Simulation summary

| crystal | space group | case | method | average binding energy of inserted H [eV] |
|---|---|---|---|---|
| cubic Laves phase Rh2La | - | element: H | r2SCAN meta-GGA | 0.23 |
| Sn2MgGd2 | P4/mbm, tetragonal | element: H | r2SCAN meta-GGA | 0.35 |
| Ag3Cu2La | P6/mmm, hexagonal | element: H | r2SCAN meta-GGA | 0.16 |
| GdScBi | I4/mmm | element: H | r2SCAN meta-GGA | 0.75 |
| CuGdSi | P-6m2, hexagonal | element: H | r2SCAN meta-GGA | 0.26 |
| InCu2La2 | P4/mbm, tetragonal | element: H | r2SCAN meta-GGA | 0.61 |